DFT results

Formula	Space group	Case	Functional	Remark	Result
CeFeGe3	I4mm	at 2.5 GPa	r2SCAN	-	dilatation ΔV/V -2.176 %
FePt₂	No. 12	-	BEEF-vdW	-	density of electronic states g(E) within roughly 0.4 eV on either side of the Fermi level 0.814 states/eV per atom; near-E_F spin polarization -32.09 %; maximum site-projected spin moment 3.050 μB
AsCaLi	No. 129	-	PBEsol	-	min. optical phonon freq. at Γ (imag. as negative) -136.9 1/cm; mean electronic dielectric constant ε_∞ 7.193; direction-averaged n(0) 2.682
Ni3In	P63/mmc	-0.8% uniaxial strain along [1-100]	r2SCAN	without LO-TO splitting	highest-frequency Γ mode without LO–TO splitting 266 1/cm